DFT results

compound & space group & functional & shear modulus [GPa] & Young's modulus [GPa] \\
\hline
BaSiP2 & C2/c & r2SCAN & 34 & 84 \\